First-principles data

r²SCAN+rVV10 predicts that a surface Si atom (bonded to 4 O; 3.3 Å below the surface's top heavy atom; one of 4 alike) of (101) surface of α-cristobalite SiO₂ with OCH₃ at a coverage of 4.9 nm⁻² has a shortest bond length Si-O of 1.61 Å and a longest bond length Si-O of 1.62 Å.